When a neutral Sb-on-Te antisite defect (site 1 of 2) in Y6Si2SbTe3 in P-1 (36-atom cell) is calculated with r2SCAN, the mean outward displacement of first-shell atoms from the defect site is -0.050 angstrom and the maximum displacement of a host atom from its unrelaxed position is 0.058 angstrom.

We ran SCAN+rVV10 on the (0 0 1) face of YIrGa in Pnma (11.5 Å film) (remark: doubtful: it includes the strain energy of another functional's geometry) and found that its surface energy is 1.83 J m-2.

When a neutral Cu-on-Ni antisite defect in NiCu5 in Amm2 (36-atom cell, Ni-rich) is calculated with r2SCAN+rVV10, the defect formation enthalpy ΔH_f is -0.18 eV.

We ran HSE06 on the (0 1 0) face of BaCuSbSe3 in P2_1/m (4.1 Å film) and found that its ⟨d_NN⟩ is 2.547 angstrom, its z_max − z_min of the slab's atomic positions is 2.351 angstrom and its separation of the closest pair of atoms is 2.384 angstrom.

When SrMn2Si2 in Fmmm is calculated with HSE03, the magnetic moment is 1.63 μB per atom.

When NiAu3As8 in R-3 is calculated with HSE06, the density of electronic states g(E) within roughly 0.4 eV on either side of the Fermi level is 0.359 states/eV per atom, the G_Hill is 48.35 GPa, the E_Hill is 126.4 GPa, the elastic stiffness constant C11 is 172.5 GPa, the elastic stiffness constant C12 is 74.04 GPa and the elastic stiffness constant C13 is 83.37 GPa.

We ran TM on an isolated sheet of CoI3 in R-3 (1 layer) and found that its calculated E_g^dir is 1.041 eV.

We ran PBEsol on a slab cut parallel to the (101) plane of Ta4PtNi (about 8 Å thick, with Pd for the outermost Ni) and found that its ⟨d_NN⟩ is 2.565 angstrom, its vertical distance between the top and bottom atoms is 6.220 angstrom and its separation between a replacement atom and the closest atom in the rest of the thin film is 2.598 angstrom.

We ran SevenNet-l3i5 (machine-learned potential) on Ag substituting for Ti in Ti2MoSb in P4/mmm (1 in 16) and found that its ΔE_sub is 1.31 eV.

We ran HSE06 on the (110) surface of YNiCu in Pmma (9.4 Å film) and found that its workfunction is 3.15 eV.

We ran HSE06 on a Ta-for-Sc substitution in BaSc2S3 in P-3m1 (1 in 8) (remark: doubtful) and found that its density of electronic states g(E) within roughly 0.4 eV on either side of the Fermi level is 0.333 states/eV per atom.

When the (1 1 0) face of Heusler GdPd2In (4.8 Å film) is calculated with HSE06, the spin polarization near the Fermi level is 13.46 % and the highest spin moment of any atom is 7.090 μB.

When the (0 1 0) face of Zr2ZnSi in Amm2 (3.8 Å film) is calculated with r2SCAN, the ⟨d_NN⟩ is 2.575 angstrom, the z_max − z_min of the slab's atomic positions is 2.470 angstrom and the separation of the closest pair of atoms is 2.491 angstrom.

When a neutral vacant Ta site (site 2 of 3) in Ta3TiVC5 in R3m (40-atom cell) is calculated with r2SCAN (remark: doubtful: the cells may differ in a second way, such as a distortion that only some of them made, so their differences needn't come from the stated change), the density of electronic states g(E) within roughly 0.4 eV on either side of the Fermi level is 0.311 states/eV per atom.

We ran mBEEF on TiSn3S4Te4 in C2 and found that its density of electronic states g(E) within roughly 0.4 eV on either side of the Fermi level is 0.344 states/eV per atom.

We ran HSE12s on the (1 1 0) face of Ta8Ir in I4/mmm (20.5 Å film) (remark: doubtful: it includes the strain energy of another functional's geometry) and found that its surface energy is 2.96 J m-2.